Computed values

pristine monoclinic HfO2(001), surface Hf atom (bonded to 5 O, and to Cl of the adsorbate; 0.7 Å below the adsorbate-free surface's top heavy atom) beside reacted TaCl5 (split into Cl4Ta (on Hf and O) and Cl (on Hf)), coverage 0.95 per nm² by HSE06 ΔSCF on r2SCAN+rVV10 geometries (remark: its lab check passed, but had no case like this; the surface is metastable, as it has a lower form; other products may be lower; less sure for a transition metal in a compound) -> Hf 4f7/2 CLS relative to the substrate component 0.22 eV